First-principles data

Calculations on Pt-substituted Ta(110) with 25% Pt in the first atomic layer with r2SCAN+rVV10 (remark: the added element's arrangement is assumed) yield a mean d-band energy of surface-layer Pt relative to the Fermi energy of -3.11 eV and a mean d-band energy of surface-layer Ta relative to the Fermi energy of 1.01 eV. With PBEsol, we obtain for Rh(111) with Pt in a quarter of its top layer (remark: the added element's arrangement is assumed) a mean d-band energy of surface-layer Pt relative to the Fermi energy of -2.65 eV and a mean d-band energy of surface-layer Rh relative to the Fermi energy of -1.85 eV.